DFT results

| Formula | Space group | System | lab value | Theory | Remark | Result |
|---|---|---|---|---|---|---|
| tetragonal Ga2AsBi | I-42d | (110) slab, 6.4 Å thick | - | hybrid DFT (HSE06) | - | CBM depth below vacuum 4.32 eV |
| KInSe | Cmcm | (001) surface, 13.0 Å film | - | optB88-vdW | - | CBM depth below vacuum 3.06 eV |
| orthorhombic WSi2C3 | Imm2 | (100) slab, 4.6 Å thick | - | DFT (r2SCAN) | - | electronic density of states near the Fermi level (within about 0.2 eV) 0.186 states/eV per atom |
| rhombohedral CuInS2 (copper indium sulfide) | R3m | (11-20) slab, 3.9 Å thick | CuInS2 (chalcopyrite, I-42d): electron affinity 4.04 eV | DFT (r2SCAN) | - | CBM depth below vacuum 3.84 eV |
| orthorhombic Ba4AsBr5 | Immm | - | - | DFT (LDA) | - | me* 0.40 m₀ |
| triclinic TaNb6Ru7 | P-1 | hafnium incorporated on the niobium sublattice (Hf_Nb) (8-fold site), 1 out of 12 | - | PET-OMAD-S (machine-learned potential) | - | ΔE_sub -0.93 eV |
| Cu3AgGe4P4S4 | R3m | - | - | hybrid DFT (HSE06) | - | mh* (harmonic average over directions) 0.289 m₀ |
| Co4BC | Fdd2 | - | - | MACE-MPA-0 (machine-learned potential) | doubtful: it relaxed to a cell whose proportions differ from the given one's by over 8% | enthalpy of formation 0.03 eV per atom |
| Sr2ZnGeN | P21/m | - | - | WC | doubtful: it includes the strain energy of another functional's geometry | enthalpy of formation -0.59 eV per atom |
| BaPbF6 | R-3 | (11-20) surface, 3.7 Å film | - | DFT-PBEsol | - | CBM depth below vacuum 5.47 eV |
| stannite Ag2CdGeSe4 | - | (100) slab, 8.8 Å thick | - | DFT (r2SCAN) | - | surface energy per unit area 0.59 J/m2 |
| monoclinic SrAuSbSe3 | P2_1/m | lanthanum incorporated on the strontium sublattice (La_Sr), 1 out of 4 | - | r²SCAN+SOC | doubtful: it includes the strain energy of another functional's geometry | ΔE_sub -0.49 eV |
| hexagonal HoH3O3 | - | - | - | TASK | doubtful | theoretical largest energy gap near the Fermi level 1.092 eV |
| Hg3STe2 | Cmc21 | (010) surface, 11.5 Å film | - | HISS | - | CBM depth below vacuum 4.44 eV |
| trigonal CsTiO6I | P312 | (11-20) slab, 5.2 Å thick | - | hybrid DFT (HSE06) | - | theoretical energy gap 4.15 eV |
| triclinic Pd2Au8Al | P-1 | neutral gold vacancy defect (Vac_Au) (site 4 of 4), calculated in a cell of 33 atoms | - | HISS | - | electronic density of states near the Fermi level (within about 0.4 eV) 0.264 states/eV per atom |
| tetragonal Pt3Al | P4/mbm | beryllium incorporated on the platinum sublattice (Be_Pt) (site 3 of 3), 1 out of 24 | - | hybrid DFT (HSE06) | - | electronic density of states near the Fermi level (within about 0.4 eV) 0.352 states/eV per atom |
| trigonal In4Ga4S3Se5 | P3m1 | neutral selenium vacancy defect (Vac_Se) (site 1 of 5), calculated in a cell of 48 atoms | - | r²SCAN+D3(BJ) | - | average outward relaxation of the first-neighbor shell around the defect -0.357 Å; largest displacement of a host atom 0.363 Å |
| half-Heusler yttrium palladium bismuthide | - | neutral yttrium on the bismuth site (Y_Bi), 24 atoms per supercell, pure elements as reference | - | MACE-MPA-0 (machine-learned potential) | - | energy of formation 2.33 eV |
| tetragonal CrCo2Zn2 | I4/mmm | neutral zinc vacancy defect (Vac_Zn), 25 atoms per supercell, pure elements as reference | - | TM | doubtful: it includes the strain energy of another functional's geometry | energy of formation 1.71 eV |
| tetragonal MgCd2HgSe4 | I-42m | - | - | r²SCAN+SOC | - | enthalpy of formation -0.81 eV per atom |
| orthorhombic nickel diselenide | - | - | - | DFT (r2SCAN) | - | theoretical energy gap 0.00 eV |
| orthorhombic SnAl4O7 | Pmn2_1 | gold incorporated on the tin sublattice (Au_Sn), 1 out of 4 | - | DFT (r2SCAN) | - | ΔE_sub 4.69 eV |
| triclinic C3NH5Br | P-1 | ultrathin sheet, 2L | - | optPBE-vdW | - | theoretical Eg^dir 3.668 eV |